Relaxed structures from a DFT study of an adlayer of iPr-amd on Al-terminated Ni2Al3(10-11)

They can include metastable forms and reference structures, such as a clean host or a free molecule. Learned potentials proposed many of the starting structures, and made any amorphous part.

A slab (Al96C40H85N10Ni48), relaxed in rev-vdW-DF2 with the first 80 atoms held:
279
Lattice="14.4624 0 0 -5.5086 13.3723 0 0 0 30" pbc="T T F"
Al 3.022 0.398 6
Al 11.372 2.069 6
Al 5.26 3.741 6
Al -0.852 5.412 6
Al 7.498 7.084 6
Al 1.386 8.755 6
Al 9.737 10.427 6
Al 3.625 12.099 6
Al 5.679 1.039 6.107
Al 8.526 1.554 6.054
Al -0.432 2.711 6.107
Al 2.414 3.226 6.054
Al 7.918 4.382 6.107
Al 10.764 4.897 6.054
Al 1.806 6.054 6.107
Al 4.652 6.569 6.054
Al 10.156 7.725 6.107
Al -1.46 8.24 6.054
Al 4.044 9.397 6.107
Al 6.891 9.912 6.054
Al -2.068 11.068 6.107
Al 0.779 11.583 6.054
Al 6.283 12.74 6.107
Al -5.333 13.255 6.054
Ni 1.365 1.507 7.418
Ni 9.716 3.178 7.418
Ni 3.604 4.85 7.418
Ni -2.508 6.521 7.418
Ni 5.842 8.193 7.418
Ni -0.27 9.864 7.418
Ni 8.081 11.536 7.418
Ni 1.969 13.207 7.418
Ni 10.133 0.478 7.528
Ni 4.022 2.149 7.528
Ni 12.372 3.821 7.528
Ni 6.26 5.492 7.528
Ni 0.148 7.164 7.528
Ni 8.498 8.835 7.528
Ni 2.386 10.507 7.528
Ni -3.725 12.178 7.528
Al 5.819 0.945 8.839
Al -0.292 2.617 8.839
Al 8.058 4.288 8.839
Al 1.946 5.96 8.839
Al 10.296 7.631 8.839
Al 4.184 9.303 8.839
Al -1.928 10.974 8.839
Al 6.423 12.646 8.839
Al 2.973 0.43 8.892
Al 8.477 1.587 8.946
Al 11.324 2.102 8.892
Al 2.365 3.258 8.946
Al 5.212 3.773 8.892
Al 10.716 4.929 8.946
Al -0.9 5.445 8.892
Al 4.604 6.601 8.946
Al 7.45 7.116 8.892
Al -1.508 8.273 8.946
Al 1.338 8.788 8.892
Al 6.843 9.944 8.946
Al 9.689 10.459 8.892
Al 0.73 11.616 8.946
Al 3.577 12.131 8.892
Al -5.381 13.287 8.946
Ni 10.275 0.383 10.257
Ni 4.163 2.054 10.257
Ni 12.514 3.726 10.257
Ni 6.402 5.397 10.257
Ni 0.29 7.069 10.257
Ni 8.64 8.74 10.257
Ni 2.529 10.412 10.257
Ni -3.583 12.083 10.257
Ni 12.932 1.025 10.366
Ni 6.82 2.696 10.366
Ni 0.708 4.368 10.366
Ni 9.058 6.04 10.366
Ni 2.946 7.711 10.366
Ni -3.166 9.383 10.366
Ni 5.185 11.054 10.366
Ni -0.927 12.726 10.366
Al 8.604 1.545 11.631
Al 2.44 3.192 11.636
Al 10.35 7.602 11.617
Al -1.377 8.242 11.627
Al 2.929 0.486 11.742
Al 5.829 0.947 11.675
Al 5.121 3.791 11.713
Al 10.854 4.809 11.703
Al -0.975 5.524 11.695
Al 4.729 6.5 11.709
Al 7.395 7.168 11.709
Al 1.281 8.807 11.74
Al 6.959 9.847 11.659
Al 9.629 10.488 11.719
Al 0.868 11.511 11.707
Al 3.512 12.192 11.707
Al -5.258 13.232 11.672
Al 11.279 2.116 11.779
Al 7.964 4.319 11.801
Al 1.879 5.99 11.811
Al 4.109 9.335 11.786
Al -2.02 11.024 11.799
Al 6.37 12.709 11.777
Al -0.384 2.699 11.884
Ni 9.18 5.915 13.113
Ni 5.34 10.95 13.1
Ni -2.623 6.598 13.239
Ni 5.721 8.186 13.233
Ni 7.99 11.595 13.173
Ni -0.777 12.589 13.187
Ni 13.096 0.914 13.331
Ni 1.289 1.558 13.313
Ni 7.09 2.56 13.292
Ni 9.692 3.287 13.309
Ni 3.526 4.955 13.301
Ni 3.108 7.613 13.271
Ni -2.94 9.254 13.251
Ni -0.337 9.96 13.274
Ni 1.842 13.284 13.26
Ni 0.968 4.204 13.407
Al 9.755 7.939 14.161
Al 5.408 1.245 14.302
Al 9.072 1.234 14.28
Al 2.971 2.912 14.279
Al 5.496 4.007 14.294
Al -1.008 5.145 14.29
Al 7.294 6.768 14.298
Al -0.946 7.905 14.277
Al 9.815 10.536 14.349
Al 3.515 11.933 14.316
Al 2.936 0.173 14.37
Al 11.643 2.426 14.401
Al 1.562 9.002 14.353
Al 7.145 9.703 14.437
Al -5.178 13.089 14.463
Al 10.741 5.073 14.712
Al 1.723 6.161 14.743
Al 0.841 11.584 14.691
Al 6.267 12.561 14.737
Al 4.634 6.536 14.766
Al 4.317 9.393 14.777
Al -1.96 10.898 14.81
Al 8.117 4.171 14.882
Al -0.079 2.634 15.057
H 10.297 7.723 16.088
H 6.906 0.29 16.231
C 6.363 10.218 16.29
H 2.766 1.86 16.433
N 6.465 11.687 16.409
H 13.434 0.453 16.547
N 10.113 5.715 16.511
H -1.903 6.644 16.495
N 5.012 9.681 16.491
H 6.343 5.87 16.585
N 0.421 11.9 16.558
H 2.425 3.622 16.651
N 2.019 6.334 16.746
N 4.366 6.374 16.69
H 9.017 12.418 16.72
H 9.851 1.382 16.799
H 4.706 3.898 16.752
H -1.174 4.665 16.85
H -0.007 6.205 16.822
H 7.384 8.397 16.777
N -1.643 10.823 16.807
N 8.635 4.001 16.858
H 11.674 3.985 16.907
H 8.403 9.841 16.917
H 2.259 10.229 16.879
C 10.503 7.052 16.966
H 7.645 2.214 17.064
N 0.063 2.572 17.06
H -2.192 8.269 17.129
H 0.382 8.591 17.143
C 7.39 9.448 17.113
H -3.623 10.308 17.057
H -3.422 12.783 17.061
C 1.045 13.121 17.134
C 2.49 2.645 17.164
C -2.483 7.215 17.228
C 8.277 13.051 17.244
H 4.536 0.546 17.255
H 12.541 1.947 17.263
C -0.526 11.341 17.331
C 9.483 4.901 17.365
C 5.561 5.79 17.361
C 3.207 6.411 17.363
H 2.88 8.658 17.402
H 3.196 12.953 17.365
C 12.609 4.065 17.464
H 4.296 11.332 17.527
H 6.259 3.763 17.577
C 5.314 4.303 17.572
C 0.77 6.475 17.555
C 2.879 9.726 17.635
C 4.303 10.235 17.643
C 7.098 12.189 17.629
H 5.783 1.712 17.682
C 9.672 1.953 17.725
C 13.203 2.687 17.749
C 8.385 2.773 17.659
C -2.851 10.779 17.697
C 5.496 0.659 17.779
C 1.185 2.298 17.817
H 10.537 2.606 17.864
H 3.307 2.689 17.885
H 9.632 8.742 17.944
H 8.622 7.307 18.027
C 0.445 7.901 18
C -3.277 12.212 17.989
C 2.296 12.899 17.99
H 14.285 0.18 18.082
C 9.655 7.661 18.078
H 11.51 0.585 18.209
H -2.22 6.864 18.237
H 7.24 9.429 18.208
H 7.495 11.336 18.2
H 0.837 4.476 18.444
H 12.413 4.612 18.391
H 4.794 4.101 18.523
H 6.24 7.512 18.539
H -0.523 7.898 18.512
H 2.318 11.922 18.473
H 9.648 1.249 18.559
H 7.239 6.054 18.633
C 6.204 6.42 18.602
H 2.401 9.864 18.616
H -4.21 12.225 18.563
H -2.519 12.729 18.587
C 6.186 12.953 18.591
C 0.597 5.505 18.729
H 1.171 8.301 18.71
H 5.221 12.457 18.733
H 7.878 0.285 18.779
H 5.341 0.456 18.849
C 9.823 4.956 18.844
C -0.289 11.283 18.829
C 3.301 6.604 18.861
N 1.128 1.793 19.013
H -0.456 5.527 19.032
H 10.692 5.591 19.009
H -2.362 9.047 19.026
C -2.862 10.021 19.045
C 4.902 9.966 19.04
C 7.805 2.952 19.095
H 4.145 7.253 19.078
H 10.051 7.466 19.081
H -0.357 10.237 19.148
H 0.703 11.642 19.088
H 10.088 3.96 19.21
H 5.897 10.396 19.183
H 7.017 2.21 19.276
C 13.057 2.476 19.271
H 7.36 3.936 19.269
H 2.42 7.084 19.276
H 4.961 8.893 19.261
H -3.914 9.853 19.309
H 3.187 1.326 19.381
H 3.45 5.652 19.39
H -1.013 11.86 19.413
H 11.987 2.634 19.501
H 8.997 5.324 19.465
H 13.351 1.491 19.627
H 1.174 5.762 19.622
H 5.737 6.12 19.55
H 6.669 13.051 19.577
H -0.831 3.223 19.833
H 2.872 3.781 19.783
H 4.243 10.423 19.799
C 2.271 1.686 19.9
H 8.575 2.791 19.86
H -2.439 10.613 19.862
C 2.605 3.038 20.545
H -3.844 13.071 20.586
C 1.935 0.677 21.005
H 1.728 3.419 21.091
H 3.445 2.945 21.252
H 1.076 1.04 21.589
H 2.789 0.542 21.688

A slab (Al96C40H85N10Ni48), relaxed in rev-vdW-DF2 with the first 80 atoms held:
279
Lattice="14.4624 0 0 -5.5086 13.3723 0 0 0 30" pbc="T T F"
Al 3.022 0.398 6
Al 11.372 2.069 6
Al 5.26 3.741 6
Al -0.852 5.412 6
Al 7.498 7.084 6
Al 1.386 8.755 6
Al 9.737 10.427 6
Al 3.625 12.099 6
Al 5.679 1.039 6.107
Al 8.526 1.554 6.054
Al -0.432 2.711 6.107
Al 2.414 3.226 6.054
Al 7.918 4.382 6.107
Al 10.764 4.897 6.054
Al 1.806 6.054 6.107
Al 4.652 6.569 6.054
Al 10.156 7.725 6.107
Al -1.46 8.24 6.054
Al 4.044 9.397 6.107
Al 6.891 9.912 6.054
Al -2.068 11.068 6.107
Al 0.779 11.583 6.054
Al 6.283 12.74 6.107
Al -5.333 13.255 6.054
Ni 1.365 1.507 7.418
Ni 9.716 3.178 7.418
Ni 3.604 4.85 7.418
Ni -2.508 6.521 7.418
Ni 5.842 8.193 7.418
Ni -0.27 9.864 7.418
Ni 8.081 11.536 7.418
Ni 1.969 13.207 7.418
Ni 10.133 0.478 7.528
Ni 4.022 2.149 7.528
Ni 12.372 3.821 7.528
Ni 6.26 5.492 7.528
Ni 0.148 7.164 7.528
Ni 8.498 8.835 7.528
Ni 2.386 10.507 7.528
Ni -3.725 12.178 7.528
Al 5.819 0.945 8.839
Al -0.292 2.617 8.839
Al 8.058 4.288 8.839
Al 1.946 5.96 8.839
Al 10.296 7.631 8.839
Al 4.184 9.303 8.839
Al -1.928 10.974 8.839
Al 6.423 12.646 8.839
Al 2.973 0.43 8.892
Al 8.477 1.587 8.946
Al 11.324 2.102 8.892
Al 2.365 3.258 8.946
Al 5.212 3.773 8.892
Al 10.716 4.929 8.946
Al -0.9 5.445 8.892
Al 4.604 6.601 8.946
Al 7.45 7.116 8.892
Al -1.508 8.273 8.946
Al 1.338 8.788 8.892
Al 6.843 9.944 8.946
Al 9.689 10.459 8.892
Al 0.73 11.616 8.946
Al 3.577 12.131 8.892
Al -5.381 13.287 8.946
Ni 10.275 0.383 10.257
Ni 4.163 2.054 10.257
Ni 12.514 3.726 10.257
Ni 6.402 5.397 10.257
Ni 0.29 7.069 10.257
Ni 8.64 8.74 10.257
Ni 2.529 10.412 10.257
Ni -3.583 12.083 10.257
Ni 12.932 1.025 10.366
Ni 6.82 2.696 10.366
Ni 0.708 4.368 10.366
Ni 9.058 6.04 10.366
Ni 2.946 7.711 10.366
Ni -3.166 9.383 10.366
Ni 5.185 11.054 10.366
Ni -0.927 12.726 10.366
Al 8.599 1.546 11.623
Al 2.44 3.195 11.634
Al 10.341 7.608 11.623
Al -1.378 8.241 11.629
Al 2.924 0.488 11.727
Al 5.825 0.948 11.679
Al 5.121 3.792 11.712
Al 10.853 4.813 11.704
Al -0.976 5.523 11.698
Al 4.729 6.5 11.71
Al 7.395 7.168 11.71
Al 1.279 8.809 11.738
Al 6.957 9.847 11.66
Al 9.626 10.491 11.715
Al 0.872 11.513 11.717
Al 3.512 12.191 11.715
Al -5.262 13.232 11.673
Al 11.274 2.119 11.767
Al 7.968 4.321 11.796
Al 1.879 5.99 11.809
Al 4.11 9.334 11.783
Al -2.013 11.025 11.794
Al 6.368 12.712 11.779
Al -0.389 2.698 11.883
Ni 9.179 5.917 13.121
Ni 5.337 10.954 13.099
Ni -2.627 6.601 13.247
Ni 5.72 8.187 13.233
Ni -2.946 9.26 13.242
Ni 7.982 11.596 13.173
Ni -0.772 12.587 13.203
Ni 13.1 0.913 13.343
Ni 1.286 1.562 13.302
Ni 7.089 2.565 13.283
Ni 9.692 3.288 13.302
Ni 3.525 4.957 13.297
Ni 3.107 7.613 13.275
Ni -0.334 9.967 13.283
Ni 1.834 13.286 13.28
Ni 0.964 4.201 13.407
Al 9.78 7.928 14.183
Al 2.935 0.191 14.343
Al 5.426 1.24 14.31
Al 9.086 1.228 14.255
Al 2.97 2.915 14.276
Al 5.487 4.001 14.295
Al -1.008 5.151 14.295
Al 7.297 6.791 14.305
Al -0.961 7.916 14.285
Al 1.556 9.005 14.35
Al 9.794 10.525 14.343
Al 3.513 11.936 14.328
Al 11.663 2.457 14.371
Al 7.131 9.712 14.442
Al -5.169 13.082 14.46
Al 10.739 5.075 14.725
Al 1.722 6.149 14.731
Al 6.268 12.57 14.746
Al 8.105 4.197 14.847
Al 4.633 6.533 14.774
Al 4.302 9.392 14.758
Al -1.979 10.918 14.773
Al 0.834 11.599 14.75
Al -0.078 2.624 15.065
H 10.246 7.701 16.142
C 6.338 10.225 16.291
H 2.684 1.901 16.374
N 6.452 11.692 16.416
N 10.1 5.684 16.53
N 4.98 9.703 16.472
H 13.598 0.352 16.625
H 10.144 1.994 16.574
H 6.328 5.876 16.625
H -1.922 6.682 16.578
H 1.806 13.312 16.604
H 2.438 3.653 16.726
H 4.72 3.889 16.741
N 1.996 6.297 16.731
N 4.344 6.372 16.698
N 0.447 11.774 16.666
H 4.718 0.54 16.816
N 8.602 3.981 16.813
H -1.361 4.569 16.764
H -0.031 6.121 16.788
H 7.336 8.392 16.786
N -1.718 10.839 16.755
H 7.557 2.228 16.889
H 2.176 10.165 16.89
H -3.768 10.666 16.916
H 9.041 12.249 16.927
H 11.533 3.817 17.018
C 10.456 7.021 17.012
H 8.364 9.825 16.958
H -3.218 13.067 16.97
N 0.051 2.554 17.073
H 0.304 8.521 17.07
C 7.344 9.44 17.129
C 2.474 2.642 17.169
H -2.281 8.284 17.238
H 12.557 1.853 17.256
C -2.54 7.218 17.308
H 2.903 8.611 17.328
C -0.568 11.206 17.343
C 9.456 4.85 17.357
C 5.531 5.79 17.386
C 3.175 6.397 17.359
C 1.089 12.942 17.362
C 8.304 12.939 17.367
H 9.333 0.765 17.537
H 5.894 1.656 17.506
C 9.568 1.833 17.498
C 8.32 2.709 17.524
C 12.517 3.967 17.467
C 0.734 6.423 17.524
H 4.169 11.358 17.462
C 5.508 0.635 17.576
C 5.281 4.304 17.59
C 2.846 9.668 17.601
C 4.24 10.256 17.602
C -2.959 10.994 17.598
C 13.181 2.621 17.75
H 6.226 3.771 17.654
C 7.036 12.173 17.668
C 1.174 2.307 17.838
H 3.318 2.594 17.86
C 0.392 7.851 17.94
C -3.116 12.478 17.896
H 8.55 7.231 18.034
H 9.551 8.676 18.021
C 9.577 7.591 18.121
H 14.255 0.066 18.239
H 11.478 0.611 18.165
H 7.168 9.411 18.22
H 10.221 2.061 18.349
H -2.29 6.855 18.317
H 7.344 11.302 18.264
H 12.388 4.545 18.387
H -2.238 12.84 18.441
H 4.71 4.106 18.512
H 0.855 4.451 18.472
H -0.561 7.848 18.476
H -3.988 12.669 18.523
H 5.039 0.531 18.568
H 6.203 7.498 18.597
H 1.129 8.275 18.623
H 2.395 9.736 18.601
H 2.543 11.866 18.621
C 6.101 12.98 18.566
C 0.562 5.475 18.716
H 7.174 6.022 18.711
C 6.146 6.406 18.65
H 5.113 12.517 18.654
C 1.893 12.743 18.66
H 8.048 0.241 18.806
C 9.782 4.852 18.839
C -0.38 10.936 18.823
C 3.249 6.61 18.856
C -3.188 10.256 18.937
N 1.12 1.842 19.05
C 7.771 2.803 18.98
H -0.503 5.458 18.976
H 10.652 5.48 19.035
H -2.861 9.212 18.954
C 4.836 10.026 19.008
H 0.678 10.776 19.026
H 6.926 2.122 19.127
H 4.079 7.276 19.074
H 9.952 7.368 19.128
H -0.904 10.021 19.096
H 10.189 10.27 19.119
H 7.417 3.804 19.243
H 10.042 3.842 19.169
H 4.905 8.955 19.235
H 5.823 10.468 19.155
C 13.026 2.412 19.271
H 2.354 7.079 19.253
H 3.183 1.392 19.419
H 3.406 5.668 19.4
H 11.949 2.544 19.488
H 8.951 5.201 19.465
H -0.741 11.745 19.476
H 13.341 1.439 19.64
H 1.09 5.784 19.622
H 5.647 6.107 19.581
H 1.256 12.687 19.551
H 6.527 13.072 19.579
H 8.541 2.518 19.71
H -0.891 3.181 19.834
H 2.856 3.833 19.819
H 4.165 10.479 19.759
H -2.729 10.784 19.781
C 2.263 1.741 19.936
C 2.585 3.094 20.583
H -3.819 13.112 20.61
C 1.939 0.722 21.034
H 1.702 3.474 21.121
H 3.421 3.006 21.296
H 1.069 1.066 21.615
H 2.791 0.598 21.721

A slab (Al96C40H85N10Ni48), relaxed in rev-vdW-DF2 with the first 80 atoms held:
279
Lattice="14.4624 0 0 -5.5086 13.3723 0 0 0 30" pbc="T T F"
Al 3.022 0.398 6
Al 11.372 2.069 6
Al 5.26 3.741 6
Al -0.852 5.412 6
Al 7.498 7.084 6
Al 1.386 8.755 6
Al 9.737 10.427 6
Al 3.625 12.099 6
Al 5.679 1.039 6.107
Al 8.526 1.554 6.054
Al -0.432 2.711 6.107
Al 2.414 3.226 6.054
Al 7.918 4.382 6.107
Al 10.764 4.897 6.054
Al 1.806 6.054 6.107
Al 4.652 6.569 6.054
Al 10.156 7.725 6.107
Al -1.46 8.24 6.054
Al 4.044 9.397 6.107
Al 6.891 9.912 6.054
Al -2.068 11.068 6.107
Al 0.779 11.583 6.054
Al 6.283 12.74 6.107
Al -5.333 13.255 6.054
Ni 1.365 1.507 7.418
Ni 9.716 3.178 7.418
Ni 3.604 4.85 7.418
Ni -2.508 6.521 7.418
Ni 5.842 8.193 7.418
Ni -0.27 9.864 7.418
Ni 8.081 11.536 7.418
Ni 1.969 13.207 7.418
Ni 10.133 0.478 7.528
Ni 4.022 2.149 7.528
Ni 12.372 3.821 7.528
Ni 6.26 5.492 7.528
Ni 0.148 7.164 7.528
Ni 8.498 8.835 7.528
Ni 2.386 10.507 7.528
Ni -3.725 12.178 7.528
Al 5.819 0.945 8.839
Al -0.292 2.617 8.839
Al 8.058 4.288 8.839
Al 1.946 5.96 8.839
Al 10.296 7.631 8.839
Al 4.184 9.303 8.839
Al -1.928 10.974 8.839
Al 6.423 12.646 8.839
Al 2.973 0.43 8.892
Al 8.477 1.587 8.946
Al 11.324 2.102 8.892
Al 2.365 3.258 8.946
Al 5.212 3.773 8.892
Al 10.716 4.929 8.946
Al -0.9 5.445 8.892
Al 4.604 6.601 8.946
Al 7.45 7.116 8.892
Al -1.508 8.273 8.946
Al 1.338 8.788 8.892
Al 6.843 9.944 8.946
Al 9.689 10.459 8.892
Al 0.73 11.616 8.946
Al 3.577 12.131 8.892
Al -5.381 13.287 8.946
Ni 10.275 0.383 10.257
Ni 4.163 2.054 10.257
Ni 12.514 3.726 10.257
Ni 6.402 5.397 10.257
Ni 0.29 7.069 10.257
Ni 8.64 8.74 10.257
Ni 2.529 10.412 10.257
Ni -3.583 12.083 10.257
Ni 12.932 1.025 10.366
Ni 6.82 2.696 10.366
Ni 0.708 4.368 10.366
Ni 9.058 6.04 10.366
Ni 2.946 7.711 10.366
Ni -3.166 9.383 10.366
Ni 5.185 11.054 10.366
Ni -0.927 12.726 10.366
Al 8.596 1.509 11.635
Al 2.519 3.177 11.592
Al 10.858 4.867 11.614
Al 4.706 6.537 11.647
Al 0.823 11.509 11.635
Al -5.27 13.193 11.613
Al 5.819 0.943 11.676
Al 11.279 2.15 11.722
Al -0.289 2.592 11.669
Al 8.024 4.316 11.721
Al 1.927 6.001 11.742
Al 7.384 7.161 11.735
Al 10.286 7.649 11.703
Al -1.352 8.188 11.681
Al 6.948 9.838 11.729
Al 9.604 10.49 11.713
Al 3.519 12.162 11.741
Al 2.94 0.456 11.809
Al 5.207 3.773 11.842
Al -0.915 5.47 11.775
Al 1.3 8.81 11.802
Al -1.984 11.012 11.752
Al 6.343 12.65 11.765
Al 4.104 9.357 11.863
Ni 0.918 4.215 13.097
Ni 13.065 0.868 13.19
Ni 9.634 3.257 13.215
Ni 3.594 4.876 13.247
Ni 9.238 5.923 13.166
Ni -2.995 9.299 13.173
Ni -0.806 12.603 13.226
Ni 1.863 13.225 13.224
Ni 1.301 1.531 13.266
Ni 7.012 2.61 13.259
Ni -2.515 6.59 13.26
Ni -0.39 9.909 13.273
Ni 5.361 10.9 13.342
Ni 7.932 11.555 13.254
Ni 3.151 7.601 13.384
Ni 5.755 8.338 13.408
Al 2.877 2.933 14.237
Al 5.557 1.096 14.331
Al 8.814 1.319 14.345
Al -0.503 2.749 14.347
Al 11.118 4.709 14.315
Al 5.124 6.283 14.287
Al 9.756 10.424 14.338
Al -5.1 13.027 14.285
Al 11.361 2.042 14.361
Al 7.611 7.253 14.361
Al 10.147 7.748 14.417
Al 1.028 11.349 14.374
Al 3.573 11.952 14.401
Al -0.762 5.39 14.483
Al 1.887 5.929 14.468
Al 1.304 8.656 14.513
Al 7.949 4.448 14.565
Al -1.441 8.23 14.613
Al 2.943 0.321 14.695
Al -1.992 11.078 14.721
Al 6.247 12.719 14.667
Al 5.401 3.708 14.849
Al 7.07 9.932 14.844
Al 4.079 9.248 15.143
N 0.528 6.021 15.886
H 9.892 5.252 16.2
H 4.457 6.91 16.226
C 0.34 7.511 16.169
H 1.803 3.492 16.27
H 0.653 12.354 16.262
N -1.029 7.896 16.378
H 10.928 1.072 16.538
H 1.527 1.804 16.52
N 8.122 4.283 16.508
H 2.829 4.922 16.492
H 8.904 12.985 16.486
N 2.533 0.068 16.666
H 8.894 0.098 16.688
H 10.615 8.126 16.749
H -0.418 9.934 16.742
N -1.741 11.49 16.686
N 6.161 12.557 16.652
H 5.141 0.844 16.789
H 6.512 6.074 16.84
N 7.17 10.429 16.788
H 9.846 11.006 16.826
H 13.841 1.231 16.937
N 5.944 3.525 16.85
C 2.01 4.342 16.938
H 6.85 7.82 16.851
H 8.551 8.908 16.929
H -0.469 3.379 16.953
H -2.311 6.353 17.031
H 2.31 7.631 17.021
H 11.345 3.777 17.08
C 9.403 4.763 17.072
C 0.764 5.177 17.107
C 0.088 0.436 17.208
C 1.515 0.977 17.243
H 4.045 2.833 17.188
C 4.777 7.287 17.232
C 1.306 8.006 17.229
N 4.337 8.7 17.191
H 1.4 9.099 17.212
H 1.617 11.148 17.219
C 0.684 11.735 17.182
C 10.956 0.304 17.337
H 9.979 2.677 17.267
C 7.186 3.749 17.308
C 6.273 7.024 17.333
C -0.557 10.855 17.324
C -2.457 12.421 17.346
C -1.907 7.329 17.403
H -2.724 9.317 17.401
C 6.574 11.498 17.359
H -1.365 4.809 17.473
C -3.083 8.291 17.532
C 10.359 3.663 17.553
C -0.402 4.296 17.561
H 8.839 6.782 17.606
C 8.232 9.732 17.59
C 3.976 13.339 17.616
C 5.003 2.782 17.73
H 4.25 5.305 17.736
C 5.392 1.309 17.756
C 9.406 10.667 17.78
H 6.469 1.168 17.912
H 2.362 3.957 17.899
H 0.979 5.88 17.922
H 3.817 12.292 17.918
H 0.738 12.468 17.998
C 9.272 5.895 18.083
H 14.243 0.037 18.183
H 12.212 1.898 18.175
C 4.106 6.289 18.187
H 3.037 6.456 18.348
H 1.037 7.738 18.267
H 9.073 11.543 18.343
H 9.054 0.642 18.373
H 10.273 6.152 18.448
H 6.598 6.931 18.378
C 3.98 9.251 18.407
H 10.183 10.181 18.371
H 4.852 0.759 18.539
C 11.683 1 18.52
H 10.873 8.198 18.502
N 3.22 10.306 18.512
C 1.768 1.599 18.628
H 10.514 3.688 18.643
H -0.274 4.003 18.618
H 1.221 2.545 18.688
C 7.561 3.416 18.744
H 2.826 1.797 18.809
H 8.627 3.222 18.837
C -1.363 7.06 18.822
C -0.599 10.401 18.784
C -2.727 12.296 18.833
H -0.511 6.378 18.859
H 0.27 9.754 18.927
C 6.348 11.474 18.85
H 12.419 0.38 19.033
H 8.661 5.634 18.956
C 7.971 9.12 18.985
H -1.487 9.816 19.035
H -3.749 12.604 19.046
H 7.035 2.538 19.117
H 8.702 8.313 19.134
H 6.98 8.693 19.106
H 5.536 12.136 19.135
C 4.758 3.341 19.163
H 4.596 6.251 19.165
H 6.075 10.468 19.156
H -2.631 11.27 19.172
H 10.951 1.32 19.276
H 3.696 3.567 19.325
H -1.077 7.98 19.34
H 7.316 4.247 19.42
H 5.298 4.268 19.357
H -2.171 6.589 19.408
H 7.243 11.77 19.418
H -2.057 12.928 19.437
H 1.392 0.983 19.453
H 5.406 8.007 19.546
H -0.503 11.233 19.496
H 1.847 11.432 19.489
C 4.505 8.601 19.693
H 8.134 9.849 19.791
C 2.677 10.776 19.803
H 5.055 2.614 19.934
H 3.752 7.948 20.15
H 1.636 8.856 20.166
H 3.864 12.6 20.156
H 4.738 9.383 20.422
C 2.023 9.717 20.729
C 3.549 11.695 20.688
H 4.443 11.2 21.092
H 1.177 10.177 21.262
H 2.718 9.339 21.491
H 2.94 12.018 21.549
